## Al(C2H5)I* → AlI* + C2H5* on Al/Sc-terminated Al3Sc(111)
rev-vdW-DF2 results
d_TS(Al-C), breaking bond: 2.60 angstrom
transition-state imaginary-mode wavenumber with immobile slab atoms, sign dropped: 129 cm⁻¹
net charge on the adsorbate at the saddle point (Bader partitioning): -1.06 e
ZPE(TS) − ZPE(reactant state): -0.04 eV

## reaction Al(CH3)3* → Al(CH3)2* + CH3* on Al-terminated RuAl(100) precovered with 2.5 acac per nm², 1.61 nm² cell, acac: acetylacetonate
rev-vdW-DF2 results
d_TS(Al-C), breaking bond: 3.74 angstrom
transition-state imaginary-mode wavenumber with immobile slab atoms, sign dropped: 89 cm⁻¹
ZPE(TS) − ZPE(reactant state): 0.02 eV

## the reaction Al(C2H5)2Cl* → Al(C2H5)Cl* + C2H5* on Al/Rh-terminated RhAl(110)
rev-vdW-DF2 results
d_TS(Al-C), breaking bond: 2.54 angstrom
transition-state imaginary-mode wavenumber with immobile slab atoms, sign dropped: 101 cm⁻¹
net charge on the adsorbate at the saddle point (Bader partitioning): -0.05 e
ZPE(TS) − ZPE(reactant state): -0.06 eV

## reaction Al(CH3CH(CH2)CH3)* → Al* + CH3CH(CH2)CH3* on Al-terminated θ-CuAl2(001)
rev-vdW-DF2 results
remark: the saddle has no imaginary mode on a rigid slab
d_TS(Al-C), breaking bond: 2.35 angstrom
net charge on the adsorbate at the saddle point (Bader partitioning): -0.34 e
ZPE(TS) − ZPE(reactant state): -0.03 eV

## reaction Al(CH3)(Cp)* → Al(Cp)* + CH3* on Al-terminated Al3Ti(110)
rev-vdW-DF2 results
d_TS(Al-C), breaking bond: 2.56 angstrom
transition-state imaginary-mode wavenumber with immobile slab atoms, sign dropped: 62 cm⁻¹
net charge on the adsorbate at the saddle point (Bader partitioning): -0.87 e
ZPE(TS) − ZPE(reactant state): -0.02 eV

## the reaction AlH(Cp)* → AlH* + (Cp)* on Al-terminated Al3Ta(110)
rev-vdW-DF2 results
remark: the saddle has no imaginary mode on a rigid slab
d_TS(Al-C), breaking bond: 3.08 angstrom
net charge on the adsorbate at the saddle point (Bader partitioning): -0.74 e
ZPE(TS) − ZPE(reactant state): -0.03 eV

## the reaction Al(EtCp)(CH3)* → Al(EtCp)* + CH3* on Al/Co-terminated CoAl(110)
rev-vdW-DF2 results
remark: a much lower path may exist
d_TS(Al-C), breaking bond: 2.53 angstrom
transition-state imaginary-mode wavenumber with immobile slab atoms, sign dropped: 186 cm⁻¹
net charge on the adsorbate at the saddle point (Bader partitioning): -0.49 e
ZPE(TS) − ZPE(reactant state): -0.01 eV

## reaction AlCpCl2* → AlCl2* + (Cp)* on Al-terminated γ-TiAl(110)
rev-vdW-DF2 results
d_TS(Al-C), breaking bond: 2.55 angstrom
transition-state imaginary-mode wavenumber with immobile slab atoms, sign dropped: 19 cm⁻¹
net charge on the adsorbate at the saddle point (Bader partitioning): -1.41 e
ZPE(TS) − ZPE(reactant state): -0.03 eV

## reaction Al(N(CH3)2)(CH3)2* → Al(N(CH3)2)(CH3)* + CH3* on Mo(321)
rev-vdW-DF2 results
d_TS(Al-C), breaking bond: 2.46 angstrom
transition-state imaginary-mode wavenumber with immobile slab atoms, sign dropped: 146 cm⁻¹
net charge on the adsorbate at the saddle point (Bader partitioning): -0.26 e
ZPE(TS) − ZPE(reactant state): -0.03 eV

## reaction Al(iPr-amd)(C2H5)* → Al(iPr-amd)* + C2H5* on Al/Ni-terminated NiAl(110), iPr-amd: N,N'-diisopropylacetamidinate
rev-vdW-DF2 results
d_TS(Al-C), breaking bond: 3.05 angstrom
transition-state imaginary-mode wavenumber with immobile slab atoms, sign dropped: 38 cm⁻¹
net charge on the adsorbate at the saddle point (Bader partitioning): 0.13 e
ZPE(TS) − ZPE(reactant state): -0.05 eV

## Al(CH2CHCH2)I2* → AlI2* + CH2CHCH2* on Al/Ir-terminated IrAl(110)
rev-vdW-DF2 results
d_TS(Al-C), breaking bond: 3.97 angstrom
transition-state imaginary-mode wavenumber with immobile slab atoms, sign dropped: 52 cm⁻¹
net charge on the adsorbate at the saddle point (Bader partitioning): 0.50 e
ZPE(TS) − ZPE(reactant state): -0.01 eV

## splitting of Al(CH3)3* into co-products Al(CH3)2* and CH3* on the (110) face of tungsten
rev-vdW-DF2 results
remark: the saddle is mainly another motion than the bond's breaking
d_TS(Al-C), breaking bond: 2.16 angstrom
transition-state imaginary-mode wavenumber with immobile slab atoms, sign dropped: 20 cm⁻¹
net charge on the adsorbate at the saddle point (Bader partitioning): 0.03 e
ZPE(TS) − ZPE(reactant state): 0.02 eV

## Al(CH3)_ads + H_ads → Al_ads + CH4_ads on the (211) surface of rhodium
rev-vdW-DF2 results
d_TS(Al-C), breaking bond: 2.14 angstrom
TS C···H distance (bond formation): 1.52 angstrom
transition-state imaginary-mode wavenumber with immobile slab atoms, sign dropped: 1109 cm⁻¹
net charge on the adsorbate at the saddle point (Bader partitioning): 1.50 e
ZPE(TS) − ZPE(reactant state): -0.03 eV